KBiZr2O6 (R3); DFT-HSE06; calculated E<sub>gap</sub>: 4.79 eV
DyHS (P-6m2); DFT-r2SCAN; E<sub>form</sub>: -1.80 eV per atom
SrCu<sub>2</sub>O<sub>4</sub> (strontium copper oxide) (Fmmm); DFT-r2SCAN; density ρ: 4.75 g cm⁻³; energy relative to competing phases: 24 meV atom⁻¹; cohesive energy E<sub>c</sub>: 4.44 eV per atom
Ba-Rh-Cd compound Ba<sub>2</sub>Rh<sub>3</sub>Cd (R-3m); DFT-r2SCAN; E<sub>form</sub>: -0.23 eV per atom
BiC<sub>2</sub>O<sub>3</sub> (C2/m); derived from perturbation theory for the dielectric response (r²SCAN); difference between the in-plane principal refractive indices: 0.010
NaCuF<sub>4</sub> (sodium copper fluoride) (P4/mbm); DFT-r2SCAN; net spin moment: 0.00 μB/atom
Cu<sub>2</sub>Te (cuprous telluride) (P-3m1); r²SCAN+rVV10; E<sub>form</sub>: -0.04 eV per atom; vs experiment: Cu2Te (phase not stated): formation enthalpy -10 kcal/mol (298 K)
Na<sub>2</sub>ZrO<sub>3</sub> (sodium metazirconate) (C2/c); r²SCAN+rVV10; max(⟨m<sub>e</sub>*⟩, ⟨m<sub>h</sub>*⟩): 4.38 mₑ; average effective mass m* of the heavier charge carrier relative to that of the lighter one: 3.11